Simulation summary

Q: What does DFT-r2SCAN give for H interstitial near the amorphous Al2O3/amorphous InGaZn4O7 interface (z = 1.2 Å into a-InGaZn4O7 (z = 0 at interface 1), nearest bonded atoms 1 O at q = +1 and 1 In at q = -1) (remark: one site in one model; shallow levels aren't counted; its depth differs with its charge)?
A: The thermodynamically stable charge state for all Fermi levels in the gap of amorphous InGaZn4O7 is 1 e.

Q: What does TASK give for missing O atom with 2 H atoms added, near the boundary of amorphous HfO2 on amorphous InGaZn4O7 (z = 0.2 Å into amorphous HfO2, with z = 0 at interface 1) (remark: one site in one model; shallow levels aren't counted; the passivant doesn't stay bonded at the defect; the defect moves or rebonds away from this site)?
A: The thermodynamically stable charge state for all Fermi levels in the gap of amorphous InGaZn4O7 is 4 e.